DFT results

rock-salt lithium chloride (Fm3̄m), under 2 GPa pressure
functional: PET-MAD-S 1.6+D3(BJ) (machine-learned potential)
κl,avg (300 K): 6.929 W/m·K
orientation-averaged phonon thermal conductivity at 300 K for isotopically pure material: 7.210 W/m·K